Q: What does DFT-r2SCAN give for the Nb3V2N6(11-22) surface (space group P63/mcm)?
A: The γ_surf is 2.0 J m-2.

Q: What does DFT-r2SCAN give for IrSiO4 (space group P21)?
A: The average volume per atom is 12 Å^3/atom.